With PET-OMat-S+D3(BJ) (machine-learned potential), we obtain for a neutral Br-site vacancy in Li2BrI [No. 156] (36-atom cell, from the pure elements) a ΔE_f of 4.44 eV.
With PET-OMat-S (machine-learned potential), we obtain for neutral Lu on the Au site in B2 LuAu (32-atom cell, Au-rich) a ΔE_f of 4.17 eV.
Calculations on neutral Al on the Cd site in Ti4CdAlC2 [No. 187] (32-atom cell, from the pure elements) with PET-OMAD-S (machine-learned potential) yield a ΔE_f of -0.39 eV.
Calculations on a neutral Si-site vacancy (site 8 of 9) in SnSi9 [No. 8] (30-atom cell, Sn-rich) with DFT-PBEsol (remark: doubtful: it includes the strain energy of another functional's geometry) yield a ΔE_f of 3.63 eV.
Calculations on a neutral Cu interstitial in Sc2InGaO6 [R3] (40-atom cell, from the pure elements) with DFT-PBE (remark: doubtful: it includes the strain energy of another functional's geometry) yield a ΔE_f of 4.98 eV.
With PBE+D3(BJ), we obtain for a neutral Li interstitial defect in InGa2Bi3 [No. 156] (24-atom cell, from the pure elements) (remark: doubtful: it includes the strain energy of another functional's geometry) a ΔE_f of -0.75 eV.
Calculations on a neutral Ge vacancy (site 2 of 2) in HfZrGe2O8 [I-4] (24-atom cell, from the pure elements) with DFT-PBE yield a ΔE_f of 11.42 eV.
Calculations on neutral Te on the Bi site (site 4 of 5) in Bi5SbSeTe8 [No. 1] (30-atom cell, from the pure elements) with PBE+D3 (remark: doubtful: it includes the strain energy of another functional's geometry) yield a ΔE_f of 0.97 eV.
Calculations on a neutral H interstitial defect in Ga4Se3S [No. 156] (32-atom cell, from the pure elements) with PBE+D3(BJ) (remark: doubtful) yield a ΔE_f of 1.43 eV.
With revTPSS, we obtain for a neutral Os self-interstitial in CsOs2O6 [No. 141] (36-atom cell, from the pure elements) (remark: doubtful: it includes the strain energy of another functional's geometry) a ΔE_f of 3.69 eV.
With DFT-r2SCAN, we obtain for a neutral H interstitial defect in monoclinic zirconia [No. 14] (24-atom cell, Zr-rich) (remark: doubtful: it includes the strain energy of another functional's geometry) a ΔE_f of 2.22 eV.
With LAK, we obtain for a neutral S-site vacancy (next to 2 Si and 1 Sn) in SnSiS2Se2 [No. 6] (24-atom cell, from the pure elements) (remark: doubtful: it includes the strain energy of another functional's geometry) a ΔE_f of 1.26 eV.
Calculations on neutral Se on the Pb site (next to 3 S and 3 Se) in Pb3SSeTe [No. 156] (24-atom cell, from the pure elements) with DFT-PBEsol yield a ΔE_f of 2.16 eV.
Calculations on neutral I on the Br site in NiBrI [No. 160] (24-atom cell, from the pure elements) with rev-vdW-DF2 yield a ΔE_f of 0.26 eV.
With DFT (LDA), we obtain for a neutral Mg interstitial in MgSc [R-3m] (32-atom cell, Sc-rich) (remark: doubtful: it includes the strain energy of another functional's geometry) a ΔE_f of 1.34 eV.
With WC, we obtain for neutral Al on the Sn site in Ti4Mo2AlSn [No. 166] (32-atom cell, from the pure elements) (remark: doubtful: it includes the strain energy of another functional's geometry) a ΔE_f of -0.02 eV.